DFT results

fcc Cu(111)/O/hcp Ru(0001) interface (14.9 interlayer atoms/nm²), listed from the bottom up, matched at 13:12 surface cells, strained by up to 1.4%, each crystal's close-packed rows turned from the last one's by 16° by LAK + Landauer transport (remark: the same calculation in r2SCAN missed its lab check on sharp joins of pure metals; an idealized interface) -> ASR (area-specific resistance) 3.77 fΩ m², mean probability of electron backscattering into the lower Cu for incidence from that side 80.1 %, average probability that an electron coming from the upper Ru is reflected 87.2 %, specific Landauer conductance (per unit area) 0.2216 ×10¹⁵ S/m²
H_i point defect near the interface of a-HfO2 on a-In3GaZn2O8, 0.1 Å into the amorphous HfO2 from interface 2, bonded to 1 O at charge +1, bonded to 1 Hf + 1 In at charge -1 by HISS (remark: one site in one model; one charge is only metastable; its depth differs with its charge; the same calculation in HSE06 missed its lab check) -> thermodynamic transition level ε(+1/-1) relative to the valence band maximum of amorphous In3GaZn2O8 3.84 eV
polar orthorhombic (Pca21) HfO2 with Dy on 12.5% of the cation sites and compensating vacancies on 3.12% of the O sites, stress-free, one quasi-random Hf28Dy4O62 cell, lowest unconstrained path found for polarization reversal in 32 formula units by r2SCAN (remark: not checked against measurements) -> ferroelectric switching barrier 38.0 meV per formula unit
Cu (copper) (space group Fm-3m), (111) cleavage through a layer of interstitial H, 9.04 H per nm² or 1 per 2 primitive cells of the plane, neutral cell, cut between atomic planes 2.06 Å apart by r2SCAN (remark: not checked against measurements) -> rigid ΔW_sep per H atom (doped minus pure crystal) -0.60 eV, σ_max of the rigid traction–separation curve 17.2 GPa, relative change in maximum cleavage stress compared with the pristine crystal -22.8 %
interstitial H in amorphous In-Ga-O with an In/Ga atomic ratio of 1/2, mean over O sites bonded to 2 In + 1 Ga by r2SCAN (remark: a learned potential made the glass; not checked against measurements) -> ΔE relative to the O-site average, q = +1 -0.18 eV
the gas-phase reaction Sc(OiPr)3 + NH3 → Sc(NH2)(OiPr)2 + iPrOH by ωB97M(2)//PBE0-D3(BJ) (remark: not checked against measurements) -> heat of reaction at 298 K (ΔH, negative if exothermic) 77.8 kJ/mol
diamond cubic silicon (space group Fd-3m), substitutional tantalum impurity, charge -1, spin 1, about Td symmetry, nucleus: Si with 3 Si at 2.34 Å and 1 Ta at 2.49 Å, 2.49 Å from the atom with the most spin, mean of 4 alike by HSE06 -> integrated spin magnetization in the atom's Voronoi volume 0.061 electrons, net s-electron spin within the atom's projector augmented-wave sphere -0.006 electrons, p-projected spin magnetization within the atom's PAW sphere -0.014 electrons, d-projected spin magnetization within the atom's PAW sphere 0.012 electrons
interstitial Sb in a-SiCN:H with 39 at.% H, charge +2, mean over cells' lowest sites by r2SCAN (remark: the glass is a bond-switching model) -> Bader charge on the Sb atom 0.95 e, net spin moment 1 Bohr magnetons
Br atom loss from gaseous CrO2Br to form CrO2 by ωB97M-V//ωB97X-D3(BJ) (remark: not checked against measurements) -> bond cleavage energy at 0 K 2.76 eV
CuAu3 (space group Pm-3m), r2SCAN structure by r²SCAN + Boltzmann transport with a constant mean free path (remark: this method missed its lab check; the bands' parts of the mean Hall coefficient nearly cancel, so unequal scattering could change even its sign) -> ordinary low-field Hall coefficient RH at 295 K (negative for electrons) -0.697 ×10⁻¹⁰ m³/C
bare Ge(100), with buckled dimers (p(2×2)), N atom (in H8NSi3; bonded to 3 Si) of reacted trisilylamine (split into H8NSi3 (on Ge) and H (on Ge)), coverage 0.78 per nm² by r²SCAN ΔSCF on r²SCAN+rVV10 geometries (remark: not checked against measurements; other products may be lower) -> XPS chemical shift of N 1s vs. N bonded to 3 Si in SiH3(NSi2H6)(g) -0.87 eV, N 1s initial-state shift vs. N bound to 3 Si in SiH3(NSi2H6)(g) 1.00 eV, core-hole screening part of the N 1s CLS relative to N coordinated to 3 Si in an isolated SiH3(NSi2H6) molecule -1.87 eV
the gas-phase reaction C6H5NH2 + cyclo[CH2SiH2CH2SiH2] → C6H5NHSiH2CH2SiH2CH3, second reactant: a molecular model of a carbosilane ring of two Si; surface modeled: a low-k organosilicate by ωB97M-V//ωB97X-D3(BJ) (remark: not checked against measurements) -> enthalpic barrier at 298 K from infinitely separated reactants along the singlet reaction path 135.4 kJ/mol